First-principles data

crystal & system & functional & remark & increase in infrared intensity per cell (equivalent single line of the same height) [km/mol] \\
\hline
Si(100)-p(2×2) (clean, buckled dimers) & gain peak (mostly the antisymmetric deformation of CH3 bonded to Si) in the infrared difference spectrum (after less before, reacting groups only, field normal to the surface, 20 cm-1 line width) of the step SiMe3Cl → SiMe3* + Cl*, 1.2 nm² supercell & r2SCAN+rVV10 & not checked against measurements; the product may have lower forms & 2.9 \\
amorphous SiO2 with 4.1 OH per nm² & gain peak (mostly the bend of OH bonded to Si; the higher in wavenumber of 2 such) in the infrared difference spectrum (after less before, reacting groups only, field normal to the surface, 20 cm-1 line width) of the step O-H* + SiMe3(NC4H8) → O-SiMe2(NC4H8)* + CH4, 1.5 nm² cell & r2SCAN+rVV10 & not checked against measurements; one small patch, and a learned potential made the glass; the product may have lower forms & 51 \\